Simulation summary

Calculations on the reaction CH3OH* → CH2OH* + H* on Rh(211) precovered with 1.7 (EtCp) per nm² (1.78 nm² cell) with RPBE//rev-vdW-DF2 (remark: not checked against measurements) yield a reaction energy at infinite separation of the adsorbed species of -0.12 eV.

Calculations on interstitial As at the Lomer edge dislocation in silicon (#227) (Burgers vector 1/2⟨110⟩, line along ⟨110⟩, glide plane (001), core structure: 5/7 ring, one defect per 15.4 Å of line) with DFT-r2SCAN (remark: this method missed its lab check; the crystal between the cell's cores is strongly sheared) yield a segregation energy from the bulk (charge state 0) to the dislocation core (charge state -1), Fermi level at mid-gap, sign chosen so that positive means attraction of 3.23 eV, a defect–dislocation interaction energy at defect charge q = 0, with attraction counted as positive of 3.04 eV and a defect–dislocation interaction energy at defect charge q = -1, with attraction counted as positive of 3.35 eV.

Calculations on a bilayer of GaSe-type GaInSe2 (Se-Ga-In-Se from the bottom) on ZrSe2 in AbC BaaB stacking (sites lettered from the bottom, anions in capitals, strained to a common lattice) with optB86b-vdW (remark: not checked against measurements) yield an electrostatic potential of the top vacuum region relative to the bottom one of -306.4 mV, a rigid-layer shear mode frequency of 11.5 cm⁻¹ and a rigid-layer compressional mode frequency of 26.9 cm⁻¹.

With ωB97M-V//ωB97X-D3(BJ), we obtain for the gas-phase dissociative electron attachment e⁻ + As(NH2)(NHtBu)2 → As(NHtBu)2 + NH2⁻ (remark: not checked against measurements) a reaction threshold energy from thermochemistry at 0 K of 2.30 eV.

With CCSD(T)//ωB97X-D3(BJ), we obtain for the gas-phase formation of SnH3Cl and SiH3Cl from SnH2Cl2 and SiH4 via ligand exchange (remark: not checked against measurements) a ΔH of reaction at 298 K of -0.3 kJ mol⁻¹.

With DFT-HSE06, we obtain for tetragonal (P42/nmc) HfO2 with Ag on 6.25% of the cation sites and compensating vacancies on 4.69% of the O sites (stress-free, one quasi-random Hf30Ag2O61 cell) (remark: the same calculation in r2SCAN+rVV10 missed its lab check; the tetragonal cell is distorted, and is tetragonal only on average) a mean strain-clamped static permittivity, electronic plus ionic of 27.2, a lowest eigenvalue of the clamped static dielectric tensor of 22.4, a median principal value of the static relative permittivity tensor, constant strain of 25.1 and an ε_max^S (static, largest principal value) of 34.0.

Calculations on an In atom (neighbours O at 2.04, 2.06, 2.13, 2.19 and 2.20 Å; nearest metal Ga at 2.85 Å; 7.24 Å from the defect) at an O vacancy holding one H (charge 0; as H on metal; the missing O was bonded to 1 In, 1 Ga and 2 Zn; nearest metals Zn at 2.0 Å, Zn at 2.0 Å, Ga at 2.5 Å, In at 2.6 Å and Ga at 3.3 Å) in a-InGaZnO4 with DFT-r2SCAN (remark: not checked against measurements; a learned potential made the glass; this method's Ga and In couplings were 30 to 70% too small in two measured radicals; the isotropic part lacks core polarization; this form is never the stable one in HSE06) yield a ¹¹⁵In isotropic hyperfine coupling constant of 66.9 MHz, a weakest principal hyperfine coupling to the indium-115 nucleus of 65.5 MHz, a principal hyperfine parameter A_ii of ¹¹⁵In (second largest in magnitude) of 66.1 MHz and a principal value of A(¹¹⁵In) with the largest magnitude of 69.0 MHz.

With rev-vdW-DF2, we obtain for CCHCHC adsorbed on the Pt(111) surface a Bader charge on the adsorbate (net) of -0.35 e, a ΔΦ upon adsorption (1 adsorbate per 1.29 nm²) of -0.59 eV and a highest harmonic vibrational frequency of the adsorbate of 3082 cm⁻¹.